At the PBEsol on r²SCAN+rVV10 geometries level, an MFM capacitor at 0 V (ferroelectric: Pca21 Hf0.5Zr0.5O2 (001), both electrodes: Si-terminated CoSi2 (001)) (8 cation planes thick, ordered alloy, fluorite-type CoSi2 strained to fit the film, abrupt single-domain model, polarization counted from cubic fluorite, with 1/2 O added for each outermost cation at its top interface, polarized away from the top interface) (remark: not checked against measurements; the electrode is strained by up to 5.1%) shows a normal component of the electric field within the film (negative if directed against the polarisation) of -4.2 MV/cm.
At the r2SCAN level, the vacancy complexed with a substitutional vanadium impurity in bcc Ta (lowest-energy structure on the migration pathway) (remark: a rival form or path lies close; the same calculation in PBEsol missed its lab check) shows a relaxation volume ΔV_rel of -11.9 Å3.